Simulation summary

SiGeC<sub>2</sub> (Pmn2<sub>1</sub>); r2SCAN+D3(BJ); harmonic mean of the directional hole effective masses 0.610 m_e; mixing energy relative to SiC and GeC in the P42/mnm structure 17.07 meV/atom
cadmium(II) bromide (P6<sub>3</sub>mc), free-standing 2D crystal, 2 layers thick; rVV10 (remark: doubtful); harmonic mean of the directional hole effective masses 0.933 m_e
BaPdTe (I4<sub>1</sub>md); BEEF-vdW; harmonic mean of the directional hole effective masses 0.226 m_e
zirconium fluoride (Ccce), free-standing 2D crystal, 2 layers thick; r2SCAN+D3(BJ)-ATM; harmonic mean of the directional hole effective masses 2.134 m_e
AlGaTeSe<sub>4</sub> (I-4); r2SCAN+D3(BJ); harmonic mean of the directional hole effective masses 0.944 m_e
Sn<sub>4</sub>S<sub>7</sub>O (R3m); r²SCAN (remark: doubtful); harmonic mean of the directional hole effective masses 1.058 m_e
In2Ga6Se7S (Cm); rVV10 (remark: doubtful: the gap is so narrow that the bands may be inverted); harmonic mean of the directional hole effective masses 0.088 m_e
ScAgSnS4 (Imma); r²SCAN; harmonic mean of the directional hole effective masses 0.606 m_e; Voigt–Reuss–Hill shear modulus 24.43 GPa; isotropic Young's modulus in the Voigt–Reuss–Hill (VRH) scheme 65.78 GPa; Poisson's ratio (Voigt–Reuss–Hill average) 0.346; isotropic aggregate V<sub>P</sub> 4.940 km s⁻¹; transverse sound velocity v<sub>t</sub> of the polycrystalline aggregate 2.395 km s⁻¹
ZrSnPtSeS5 (Cm); r2SCAN+rVV10; harmonic mean of the directional hole effective masses 1.231 m_e; mixing energy relative to ZrSnPtS<sub>6</sub> and ZrSnPtSe<sub>6</sub> in the Cm structure -0.142 meV/atom
Mo<sub>2</sub>SSe<sub>2</sub>Te (Cm), free-standing 2D crystal, 3 layers thick; rVV10; harmonic mean of the directional hole effective masses 1.009 m_e
SrSO<sub>2</sub> (Aea2); LAK; harmonic mean of the directional hole effective masses 1.694 m_e
CuC<sub>4</sub>N<sub>2</sub>H<sub>4</sub>Cl<sub>2</sub> (C2/m), free-standing 2D crystal, 3 layers thick; r2SCAN+D3(BJ); harmonic mean of the directional hole effective masses 1.542 m_e; maximum atom-resolved spin moment 0.610 μ_B